{"compound": "tetragonal Ir2 La1 Ti2", "space_group": "I4/mmm", "system": "neutral Ir_Ti center, 25-atom host supercell", "method": "BEEF-vdW", "density of electronic states g(E) within roughly 0.4 eV on either side of the Fermi level [states/eV per atom]": 0.860}
{"compound": "hexagonal Al3 B10 Mg2", "space_group": "P6/mmm", "method": "DFT (LDA)", "density of electronic states g(E) within roughly 0.4 eV on either side of the Fermi level [states/eV per atom]": 0.105}
{"compound": "hcp Cd", "system": "neutral C_i center, 36-atom host supercell", "method": "DFT (LDA)", "density of electronic states g(E) within roughly 0.4 eV on either side of the Fermi level [states/eV per atom]": 0.319}
{"compound": "monoclinic As1 Se5 Zr4", "space_group": "C2/m", "method": "r2SCAN+D3(BJ)-ATM", "density of electronic states g(E) within roughly 0.4 eV on either side of the Fermi level [states/eV per atom]": 0.378}
{"compound": "Zr4Cr2Ti5Mn", "space_group": "Amm2", "method": "DFT-HSE06", "density of electronic states g(E) within roughly 0.4 eV on either side of the Fermi level [states/eV per atom]": 0.796}
{"compound": "tetragonal Cu3 Mo3 Pt2", "space_group": "P-4m2", "method": "DFT-r2SCAN", "density of electronic states g(E) within roughly 0.4 eV on either side of the Fermi level [states/eV per atom]": 0.593}
{"compound": "orthorhombic N1 O5 Y8", "space_group": "C222", "method": "optB88-vdW", "density of electronic states g(E) within roughly 0.4 eV on either side of the Fermi level [states/eV per atom]": 0.573}
{"compound": "orthorhombic Bi2 Co1 Hf3 Sc1 Zr2", "space_group": "Ama2", "method": "r2SCAN+rVV10", "density of electronic states g(E) within roughly 0.4 eV on either side of the Fermi level [states/eV per atom]": 0.803, "alloy formation enthalpy from the Amm2 parent compounds Hf4Zr2CoBi2 and Zr2Sc4CoBi2 [meV/atom]": 22.47}